DFT results

We ran r2SCAN+rVV10 on C$_{19}$H$_{11}$NO$_2$RuS (#2) and found that its field gradient Vzz (N) is -4.27 ×10²¹ V/m², its field gradient's asymmetry (N) is 0.14, its quadrupole coupling size (N) is 2.11 MHz, its highest NQR line (N) is 1.66 MHz, its field gradient Vzz (Ru) is -17.8 ×10²¹ V/m² and its field gradient's asymmetry (Ru) is 0.07.
We ran r2SCAN meta-GGA on RhRuNbO6 (P-31c) and found that its plasma frequency is 1.64 eV, its rms Fermi velocity is 1.90 ×10⁵ m/s, its resistivity times mean free path is 37.5 ×10⁻¹⁶ Ω m², its lowest plasma frequency is 1.34 eV, its highest plasma frequency is 2.11 eV and its resistivity times mean free path along best axis is 23.7 ×10⁻¹⁶ Ω m².
We ran r2SCAN meta-GGA on ordered In$_{0.5}$Ga$_{3.5}$Sn (#65) (remark: elastically unstable) and found that its elastic constant (C11) is 76.3 GPa, its elastic constant (C12) is 54.2 GPa, its elastic constant (C13) is 34.6 GPa, its elastic constant (C22) is 61.5 GPa, its elastic constant (C23) is 20.2 GPa and its elastic constant (C33) is 72.6 GPa.
When Mg$_{14}$GaBi (#187) is calculated with r2SCAN meta-GGA, the nearest neighbours (Mg–Mg) is 3.09 Å, the nearest neighbours (Mg–Ga) is 3.10 Å and the nearest neighbours (Mg–Bi) is 3.16 Å.
When CaLaMg$_{10}$ (#47) is calculated with r2SCAN meta-GGA, the interband ε2 (3 eV) is 7.0 and the interband ε2 (5 eV) is 1.8.
When Hf2PtAu3 (P4mm) is calculated with r2SCAN meta-GGA (remark: metallic, and in good metals electrons carry most of the heat), the bulk over shear modulus is 2.59, the longitudinal sound speed is 3.97 km/s, the transverse sound speed is 2.01 km/s, the mean sound speed is 2.25 km/s, the Debye temperature is 255 K and the minimum lattice thermal conductivity is 0.65 W/(m K).
When RbAuTe (#51) is calculated with r2SCAN+rVV10, the mean Bader basin volume (Rb) is 29.0 Å³, the mean Bader basin volume (Au) is 31.4 Å³ and the mean Bader basin volume (Te) is 45.8 Å³.
When Ba2CuTaO6 (Fm-3m) is calculated with r2SCAN meta-GGA, the electrons per atom (filled shells, O 2p) is 5.1 and the band centre from the valence band top (filled shells, O 2p) is -1.93 eV.
We ran r2SCAN meta-GGA on SrRuIn4 (Pmma) and found that its field gradient Vzz (Sr) is -4.41 ×10²¹ V/m², its field gradient's asymmetry (Sr) is 0.87, its quadrupole coupling size (Sr) is 32.6 MHz, its highest NQR line (Sr) is 5.08 MHz, its field gradient Vzz (Ru) is 2.03 ×10²¹ V/m² and its field gradient's asymmetry (Ru) is 0.92.
We ran r2SCAN+rVV10 on Bi$_4$SnTe$_7$ (#164) and found that its mean electron effective mass is 0.26 m_e.
We ran r2SCAN+rVV10 shifted to the HSE06 gap on PbGe3S4 (Pm) and found that its refractive index at 589 nm (at 14° from a) is 3.80, its refractive index at 589 nm (along b) is 4.07 and its refractive index at 589 nm (at 14° from c) is 4.21.
We ran r2SCAN meta-GGA on LaNiCuAl (#160) and found that its formation energy is -0.42 eV/atom.
We ran r2SCAN meta-GGA on Pd2CuBi (P4/mmm) and found that its resistivity times mean free path along worst axis is 16.8 ×10⁻¹⁶ Ω m².
We ran r2SCAN meta-GGA on ScTaSbO$_6$ (#102) and found that its states at the Fermi level per eV per atom of its element (Sc 3d) is 0.086, its states at the Fermi level per eV per atom of its element (Ta 5d) is 0.29, its states at the Fermi level per eV per atom of its element (Sb 5s) is 0.46, its states at the Fermi level per eV per atom of its element (Sb 5p) is 0.018 and its states at the Fermi level per eV per atom of its element (O 2p) is 0.072.
We ran r2SCAN+rVV10 on Bi$_2$O$_2$(C$_4$O$_4$) (#12) and found that its mean Bader basin volume (Bi) is 19.8 Å³, its mean Bader basin volume (C) is 7.5 Å³ and its mean Bader basin volume (O) is 15.4 Å³.
When Y$_2$MgPd$_4$Ga$_3$ (#115) is calculated with r2SCAN meta-GGA, the plasma frequency is 4.48 eV, the rms Fermi velocity is 5.39 ×10⁵ m/s, the resistivity times mean free path is 13.7 ×10⁻¹⁶ Ω m², the lowest plasma frequency is 4.17 eV, the highest plasma frequency is 4.64 eV and the resistivity times mean free path along best axis is 12.3 ×10⁻¹⁶ Ω m².